Crystal	Symmetry	Case	Theory	Reflectivity at 589 nm [%]	n at 589 nm	k at 589 nm	n at 193 nm	k at 193 nm	experimental value
body-centered cubic Nb	-	-1.6% (110) biaxial strain	AM05	56.87	3.231	3.473	0.732	2.799	unstrained Nb (Im-3m): refractive index 3 (at 632.8 nm, ellipsometry)
Ta2ZrS2Se4	P3m1, #156	-	r2SCAN+D3(BJ)	24.12	2.784	0.599	2.145	2.046	-
SnTe	P63/mmc	started as NiAs type	PBEsol	65.50	4.579	4.686	0.552	2.112	SnTe (Fm-3m): refractive index 6.5
Hf4ZrRh	P4/mmm, #123	-1% [001] uniaxial strain	r2SCAN	50.44	3.044	2.866	1.482	2.160	-